According to LAK on r2SCAN geometries, an O atom (bonded to 2 In and 2 Zn; 3.15 Å from the defect) at interstitial H (charge -1; as H on metal; nearest metals In at 1.7 Å, In at 1.9 Å, In at 2.7 Å, In at 2.8 Å and In at 3.4 Å) in amorphous In-Zn-O with In:Zn = 1:1 (remark: such values missed their lab check; a learned potential made the glass; usually not the lowest form at this charge) has a ¹⁷O quadrupolar coupling constant C_Q of -3.10 MHz.
At the DD-PBE0 on HSE06 geometries level, the complex formed by Si incorporated on the Ga sublattice and a native O interstitial in InGaZnO4 (IGZO) (space group #10) (Ga and Zn ordered in rows, charge 0, spin 1/2, about C1 symmetry, nucleus: Si with 5 O at 1.70 to 1.74 Å, part of the defect, 1.7 Å from the atom with the most spin) (remark: this charge is never the stable one; the isotropic part lacks core polarization) shows an isotropic part of the ²⁹Si hyperfine tensor of 32.8 MHz and an axial spin-dipolar term b of the ²⁹Si A-tensor (A∥ = a_iso + 2b) of 0.66 MHz.